First-principles data

CeTa3N5 [Cmcm] by GGA-PBE -> calculated density 11.74 g cm⁻³, signed distance to the hull of all other phases (positive above) 32 meV per atom, atomisation energy per atom 7.32 eV/atom, DOS(EF) 0.57 per eV per atom
LiMnNiSi [F-43m] by r²SCAN -> min(E_non-FM) − EFM 245 meV per magnetic atom
CsGeBr2Cl [Cm], gap: HSE06, wavelength: 589, thickness: 500 by r²SCAN -> calculated Kane parameter Ep for the transition across the lowest direct bandgap 3.65 eV
MgNiGe [Pnma] by r²SCAN -> net magnetic moment μ 0.00 μB/atom
NaVW2O8 [P2] by GGA-PBEsol -> formation enthalpy -2.20 eV/atom
tetragonal cesium azide by r²SCAN -> formation enthalpy -0.19 eV/atom [lab value: formation enthalpy = -4.7 kcal/mol (298 K)]
NaCu3S2 [Cmme] by HSE -> formation enthalpy -0.50 eV/atom
V2O3(OH) [Pm] by HSE -> HSE06 band gap 1.80 eV
YbLuCuSe3 [Cmcm] by r²SCAN+rVV10 -> net magnetic moment μ 0.00 μB/atom
KMn2P2 [I4/mmm] by HSE -> atomic volume 21.5 A^3/atom
Cs3Co2O5 [P21/m] by r²SCAN+U -> calculated density 4.78 g cm⁻³, signed distance to the hull of all other phases (positive above) 24 meV per atom
MgBe5P4 [P-4m2] by r²SCAN -> formation enthalpy -0.29 eV/atom